- Nb3CrC4 in Pm-3m: rSCAN density of states within about 0.2 eV of the Fermi level 0.312 states/eV per atom, spin polarisation near the Fermi level 2.01 %, largest spin moment on one atom 2.516 μB
- WCuAl2 in P4/mmm: DFT (PBEsol) density of states within about 0.2 eV of the Fermi level 0.670 states/eV per atom, mean Fermi velocity 3.471 10⁵ m/s, shear modulus (Hill average) 74.30 GPa, Young's modulus (Hill average) 194.6 GPa, elastic constant C11 216.8 GPa, elastic constant C12 147.2 GPa
- YTiPt4Al2 in P-6m2, same cell size and shape as YScPt4Al2: DFT (LDA) density of states within about 0.2 eV of the Fermi level 0.652 states/eV per atom
- Ti5VNiPd in Pmm2: r²SCAN+SOC density of states within about 0.2 eV of the Fermi level 1.034 states/eV per atom